DFT results

Q: What does PBEsol on HSE06 geometries give for substitutional Cr in diamond cubic Si (charge 0, spin 1, about Td symmetry, nucleus: Si with 4 Si at 2.35 to 2.36 Å, 5.95 Å from the atom with the most spin, mean of 12 alike) (remark: may be spin-contaminated)?
A: The atomic spin population (Voronoi partitioning) is -0.009 electrons.

Q: What does r2SCAN on HSE06 geometries give for a Ni dopant on a Si site in 4H-SiC [#186] (4H polytype, charge -1, spin 3/2, on the hexagonal site of Si, about C3v symmetry, nucleus: Si with 4 C at 1.88 to 1.89 Å, 6.17 Å from the atom with the most spin, mean of 3 alike)?
A: The atomic spin population (Voronoi partitioning) is 0.003 electrons.

Q: What does PBEsol on HSE06 geometries give for interstitial B in monoclinic HfO2 [P21/c] (charge 0, spin 1/2, about C1 symmetry, nucleus: Hf with 7 O at 2.04 to 2.24 Å, 3.22 Å from the atom with the most spin) (remark: this charge is never the stable one)?
A: The atomic spin population (Voronoi partitioning) is 0.013 electrons.